Computed values

Ti₂CaSb₂O (P4/mmm); r2SCAN; plasma frequency: 0.87 eV; rms Fermi velocity ⟨v_F²⟩^(1/2): 2.06 ×10⁵ m/s; λ × ρ_0: 140 ×10⁻¹⁶ Ω m²; minimum plasma frequency: 0.83 eV; largest principal plasma frequency: 0.93 eV; ρλ product along the best axis: 119 ×10⁻¹⁶ Ω m²
Sr(NH₂)₂ (strontium amide) (P2₁/c); r2SCAN; computed band gap: 2.81 eV
Au₆MnTi (C2/m); r2SCAN; elastic constant C44: 44.5 GPa; elastic constant C55: 31.1 GPa; elastic constant C66: 59.2 GPa; elastic constant C15: -16.5 GPa; elastic constant C25: 4.9 GPa; elastic constant C35: 16.3 GPa
AlAgSrF₆ (P3̄1c); r2SCAN shifted to the HSE06 gap; direct absorption onset at α = 1 μm⁻¹: 5.91 eV; computed blueshift of the absorption onset from the bandgap: 0.83 eV; direct absorption onset at α = 10 μm⁻¹: 8.22 eV; α_dir(589 nm): 0.00 per μm; ideal PCE at 0.5 μm absorber thickness (direct transitions only): 0.0 %
Ti₄PS₅ (C2/m); r2SCAN; d_NN(Ti–S): 2.39 Å; d_NN(Ti–P): 2.44 Å
Cu₃PdCa₄ (Pmm2); r2SCAN; shear modulus μ: 21.6 GPa; elastic modulus: 55.5 GPa; Poisson ratio: 0.28; mass per unit volume: 4.03 g/cm^3; K: 42.8 GPa; universal anisotropy index (5G_V/G_R + K_V/K_R − 6): 0.23
InSi₂₃ (Pm3̄n); r2SCAN; number of electrons in occupied 5s states per In atom: 1.6; normalized first moment of the occupied In 5s projected density of states about E_F: -4.09 eV; number of electrons in occupied 5p states per In atom: 1.2; normalized first moment of the occupied In 5p projected density of states about E_F: -6.18 eV; number of electrons in occupied 3p states per Si atom: 2.8; normalized first moment of the occupied Si 3p projected density of states about E_F: -4.12 eV
Ba₄AsNI₂ (P2/m); r2SCAN+rVV10; m_e*[010]: 0.36 m_0; effective electron mass at 2° to the [101] direction: 0.38 m_0; effective electron mass at 4° to the [101̄] direction: 2.0 m_0
Sr₂NiWO₆ (strontium nickel tungstate) (C2/m); r2SCAN+U; avg. Bader charge (Sr): 1.64 e; avg. Bader charge (Ni): 1.38 e; avg. Bader charge (W): 3.16 e; avg. Bader charge (O): -1.30 e
GaPt₅Ti (P4/mmm); r2SCAN; number of electrons in occupied 4p states per Ga atom: 2.4; normalized first moment of the occupied Ga 4p projected density of states about E_F: -3.85 eV
VCs₂I₅ (Fmm2); HSE06; computed band gap: 1.95 eV
Tutton salt Tl₂Zn(SeO₄)₂·6H₂O; r2SCAN; EFG tensor eigenvalue V_zz for Tl: -3.49 ×10²¹ V/m²; EFG asymmetry (Tl): 0.76; EFG tensor eigenvalue V_zz for Zn: -3.08 ×10²¹ V/m²; EFG asymmetry (Zn): 0.36; absolute value of eQV_zz/h at the zinc nucleus: 9.10 MHz; highest pure quadrupole resonance frequency of zinc: 2.66 MHz